DFT results

Crystal	Space group	Method	Remark	Log moment slope with log volume	Hydrostatic bulk modulus [GPa]
cubic ScMgFe₄	F4̄3m	r2SCAN meta-GGA	-	0.81	100
tetragonal Fe₂PdAl₃	P4/mmm	r2SCAN meta-GGA	-	2.77	126
orthorhombic VWAsP	Pmn2₁	r2SCAN meta-GGA	-	7.52	154
MnPt5Zn4	P4/mmm	r2SCAN meta-GGA	-	0.41	193
DyGa	Cmcm	r2SCAN meta-GGA	4f moments left out	-0.43	73.6